Simulation summary

Crystal & Space group & System & Functional & Remark & Result \\
\hline
Al2SbAs & P-4m2 & interstitial Cr, an ordered alloy & r2SCAN+rVV10 with HSE06 band edges & a lower state may be missing & zero phonon line (electron capture at charge +2) 0.98 eV; relaxation energy (electron capture at charge +2) 0.10 eV; emission width at 300 K (electron capture at charge +2) 0.17 eV \\
amorphous Si2N2O with 1.7 NH2, 3.4 OH and 3.4 NH per nm² & - & etch step (*O)Si(OH)3 + H2O(g) → *OH + Si(OH)4(g) (H2O breaking the last Si-O back bond, with a neighbouring group of the surface as the proton's relay; once the site has reacted with 2 H2O), at the Si that starts bonded to O at 1.62, O at 1.62, O at 1.63 and O at 1.63 Å, whose 1.62 Å bond breaks, 1.18 nm² cell & transition-state theory on r2SCAN+rVV10 & this method missed its lab check on barriers; its edge-sharing tetrahedra may be unusually reactive; one patch of a glass that a learned potential made; one site of one small amorphous model; the products lie above the transition state; the surface is metastable, as it has a lower form & log10 of the rate of crossing the barrier in s⁻¹ (from the gas at 1 Torr, per free site, 25 °C) -12.6; log10 of the rate of crossing the barrier in s⁻¹ (from the gas at 1 Torr, per free site, 250 °C) -6.2; log10 of the rate of crossing the barrier in s⁻¹ (from the gas at 1 Torr, per free site, 600 °C) -2.8; log10 of the rate constant of crossing the barrier in s⁻¹ (from the adsorbed state, 25 °C) -10.6; log10 of the rate constant of crossing the barrier in s⁻¹ (from the adsorbed state, 250 °C) -0.7; log10 of the rate constant of crossing the barrier in s⁻¹ (from the adsorbed state, 600 °C) 4.5 \\
OH-terminated amorphous InGaZnO$_{4}$ (6.9 OH nm⁻²) & - & band of the bend of OH bonded to Ga and In (mixed with the bend of NH bonded to C and Si; the lower in wavenumber of 2 such; one mode per cell) at the reacting site before the step O-SiH2(NHtBu)* + H2O → O-SiH2(OH)* + tBuNH2 (earlier: SiH2(NHtBu)2 binds at O-H and loses NHtBu as tBuNH2), computational cell 1.2 nm² in area & r2SCAN+rVV10 & one small patch, and a learned potential made the glass & share of the named motion in the band 48 % \\
clean β-Si$_{3}$N$_{4}$(10$\bar{1}$0) surface & - & C atom (in C5H7O2; bonded to H and 2 C) of reacted acetylacetone (enol) (split into C5H7O2 (on Si) and H (on N)), at a coverage of 0.76/nm² & r2SCAN ΔSCF on r2SCAN+rVV10 geometries & not checked against measurements; other products may be lower; less sure, as electrons probably drifted into a level that the hole pulls down & core-level C 1s binding-energy shift (relative to C bonded to H and 2 C in gaseous Hacac) 0.51 eV; final-state (screening) part of the C 1s shift (relative to C bonded to H and 2 C in gaseous Hacac) -1.89 eV \\
c-SrTiO$_{3}$:H (Pm-3m) with H_O on 4.17% of O sites, 2.1×10²¹ cm⁻³ & - & periodic dopants in charge state q = 0, undoped lattice parameters from r2SCAN, w/o SOC & r2SCAN meta-GGA & not checked against measurements & number of free electrons per dopant 1 \\
a-SiO$_{2}$ at a surface coverage of 4.1 OH/nm² & - & reaction (O)2Zr(C5H5)(NMe2)* + H2O → (O)2Zr(C5H5)(OH)* + HNMe2 (co-reactant's ligand exchange; following O-H* + ZrCp(NMe2)3 → O-Zr(C5H5)(NMe2)2* + HNMe2 and then O-H* + O-Zr(C5H5)(NMe2)2* → (O)2Zr(C5H5)(NMe2)* + HNMe2; the grafted Zr is bonded to two O of the surface), simulation box cross-sectional area: 1.45 nm2 & RPBE//r2SCAN+rVV10 & r2SCAN+rVV10 missed its lab check on barriers; a higher saddle may lie on the way; one patch of a glass that a learned potential made; the reference surface relaxed to a lower form & activation barrier (from the adsorbed state) 0.74 eV; transition-state energy (relative to the separated reactants) 0.40 eV; reverse barrier (from the adsorbed products) 0.95 eV; overall barrier (largest rise from any state to a later one, desorption included) 0.74 eV \\
In-Ga-Zn oxide (amorphous, 1:3:6 metal atomic ratio) & - & Zn atom (bonded to 4 O at 1.90 to 2.02 Å), defect-free, melt-quenched sample 7 & LAK on r2SCAN geometries & such values missed their lab check; a learned potential made the glass & quadrupole coupling C_Q of ⁶⁷Zn -15.7 MHz \\
a single B adatom on Ag(100) & - & - & transition-state theory on PBEsol & the same calculation in r2SCAN+rVV10 missed its lab check on barriers; the saddle lies beneath the surface; the prefactor is assumed, and may be tenfold off & rate per path of hopping in the easiest direction (25 °C) 5.1e-07 s⁻¹; rate per path of hopping in the easiest direction (100 °C) 0.0044 s⁻¹; rate per path of hopping in the easiest direction (250 °C) 140 s⁻¹; rate per path of hopping in the easiest direction (400 °C) 49000 s⁻¹ \\
cubic ordered Ga$_{0.75}$Al$_{0.25}$P & P$\bar{4}$3m, No. 215 & lithium substituting for gallium (Li$_{Ga}$), ordered phase of the alloy & r2SCAN with HSE06 band edges & - & zero phonon line (electron capture at charge -1) 1.53 eV; relaxation energy (electron capture at charge -1) 0.17 eV; mean phonon energy (electron capture at charge -1) 38 meV; lower bound on the Huang Rhys factor (electron capture at charge -1) 4.4; classical barrier to nonradiative capture (electron capture at charge -1) 2.72 eV; emission width at 300 K (electron capture at charge -1) 0.24 eV \\
third transition state in the aqueous cleavage of the Si-H bond of Si(SiH3)2F-H (a cluster model of silicon) by NH2O⁻ & - & 3 further explicit waters, etchant at 1 mol/L, associative path; at this point: Si-H breaks and H transfer & ωB97M-V/SMD//B3LYP-D4 & - & Si-H Wiberg bond order (bond to the leaving group) 0.32; intrinsic atomic orbital charge on the central Si 1.12 e; intrinsic atomic orbital charge on the leaving H -0.23 e \\
rhombohedral YOF & R-3m & Rh on Y's site & HSE06 hybrid DFT & - & distance from the Rh atom to its nearest neighbour, O (charge +3) 1.73 Å; displacement of the Rh atom from the lattice site (charge +3) 0.26 Å; distance from the Rh atom to its nearest neighbour, O (charge +2) 1.81 Å; displacement of the Rh atom from the lattice site (charge +2) 0.29 Å; distance from the Rh atom to its nearest neighbour, O (charge +1) 1.89 Å; displacement of the Rh atom from the lattice site (charge +1) 0.27 Å \\
ordered Hf$_{0.5}$Zr$_{0.5}$O$_{2}$ & Pc, No. 7 & fluorine–silicon complex (F$_{O}$–Si$_{Hf}$), polar orthorhombic phase, Hf and Zr in alternate (001) planes, charge +1, at a 3-fold site of O, C1 symmetry, local vibrational mode: the highest of 3 & PBEsol at r2SCAN's lattice & its lab check passed, but had no case like this & harmonic wavenumber 950 cm-1 \\
cubic germanium & Fd$\bar{3}$m, No. 227 & Ag on Ge's site at the Lomer edge dislocation, Burgers vector 1/2⟨110⟩, line along ⟨110⟩, glide plane (001), core structure: 5/7 ring, one defect per 16.1 Å of line & r2SCAN meta-GGA & this method missed its lab check in Si; may be much too strong, as the cell's other dislocations add to the shear; the clean dislocation would itself be charged; the crystal between the cell's cores is strongly sheared & binding energy to the dislocation (positive if they attract, Fermi level 12% of the way up the gap, charge -1 at the core and +1 in the bulk) 1.04 eV \\
SiO$_{2}$/Si$_{0.5}$Ge$_{0.5}$(001) strained to Si & - & Si dangling bond (backed by three O) (charge 0; spin moment 1 μB; 3.2 Å into the amorphous SiO2 from the interface; nearest its centre are Si at 0.0 Å, O at 1.6 Å and O at 1.6 Å) in a stack & PBEsol on HSE06 geometries & atoms' shifts narrowly missed their lab check; one small model of the interface; the alloy is an ordered stand-in & initial-state O 1s binding-energy shift caused by the defect (one atom 3.6 Å from the defect's centre, the higher in value of 2 sorts there) 0.06 eV; initial-state O 1s binding-energy shift caused by the defect (one atom 3.7 Å from the defect's centre) 0.04 eV; initial-state Si 2p binding-energy shift caused by the defect (one atom 3.7 Å from the defect's centre) 0.03 eV; initial-state O 1s binding-energy shift caused by the defect (one atom 3.8 Å from the defect's centre) 0.01 eV; initial-state O 1s binding-energy shift caused by the defect (mean over 3 atoms 3.9 Å from the defect's centre) 0.01 eV \\
amorphous In-Zn oxide (In:Zn = 1:2) & - & 12 O atoms (those within 4 Å of the defect) at an O vacancy (charge +2; the missing O was bonded to 1 In and 3 Zn; nearest metals Zn at 2.5 Å, In at 2.8 Å, Zn at 2.9 Å, Zn at 3.0 Å and Zn at 3.1 Å) & r2SCAN meta-GGA & not checked against measurements; a learned potential made the glass; without the cell's charged background, about 0.2 eV higher per unit of positive charge & mean initial-state O 1s binding-energy shift (relative to the same atoms without the defect) 0.12 eV \\
(111) face of TiN with a full O adlayer, one-third H-capped, occupying the positions of the missing next N layer & - & C atom (in C12H35HfN4; bonded to 3 H and N; one of 4 alike) of reacted Hf(NEtMe)4 (turned into C12H35HfN4 (with H3 from the slab, on O)), at a coverage of 0.62/nm² & r2SCAN+rVV10 & an idealized termination; other products may be lower & bond length C-H 1.09 Å; bond length C-N 1.49 Å; height above the adsorbate-free surface's top heavy atom 2.5 Å \\